Calculated properties

hexagonal TaHfSc₂KN₅ [P6₃/mmc]; r2SCAN+rVV10; density: 7.55 g/cm³; energy above competing phases: 32 meV/atom; cohesive energy: 6.61 eV/atom; states at Fermi level: 0.04 per eV per atom
orthorhombic SnSbO₄ [Cmmm]; r2SCAN+rVV10; density: 6.62 g/cm³; energy above competing phases: 159 meV/atom; cohesive energy: 4.55 eV/atom; states at Fermi level: 0.18 per eV per atom